Simulation summary

the gas-phase ion-pair formation e⁻ + AlCl2(dmae) → AlCl2⁻ + dmae⁺ (rearranged) + e⁻ (dmae: 2-dimethylaminoethoxo) was studied in r2SCAN-D4//ωB97X-D3(BJ) (remark: not checked against measurements), where its 0 K thermochemical limit for the reaction equals 8.80 eV.